Simulation summary

Calculations on GeSiO₄ [P6̄m2, no. 187] with r2SCAN meta-GGA yield a formation energy per atom of -2.31 eV atom⁻¹.
Calculations on LiPd₂Sb [Fm3̄m, no. 225] with GGA-PBEsol yield a formation energy per atom of -0.61 eV atom⁻¹.